Computed values

When Ba4CuN3 [#187] is calculated with r²SCAN, the calculated band gap is 0.00 eV. When ZrCu5 [#216] is calculated with r²SCAN, the calculated band gap is 0.00 eV.